A cobalt dopant on an aluminum site (Co_Al) in sapphire (alumina) (charge -1, spin 3/2, about C3 symmetry, nucleus: Al with 6 O at 1.83 to 2.02 Å, 2.78 Å from the atom with the most spin, mean of 3 alike) was studied in r²SCAN on HSE06 geometries (remark: the isotropic part lacks core polarization), where its isotropic ²⁷Al HFCC equals -0.33 MHz and its ²⁷Al dipolar hyperfine coupling b (A∥ = a_iso + 2b) equals 0.86 MHz.
Zn on Al's site next to Zr on Al's site in wurtzite AlN [P63mc] (charge -1, spin 1/2, about Cs symmetry, nucleus: Al with 4 N at 1.86 to 1.91 Å, 3.32 Å from the atom with the most spin, mean of 2 alike) was studied in DD-PBE0 on HSE06 geometries (remark: the isotropic part lacks core polarization), where its isotropic ²⁷Al HFCC equals 11.7 MHz and its ²⁷Al dipolar hyperfine coupling b (A∥ = a_iso + 2b) equals 1.18 MHz.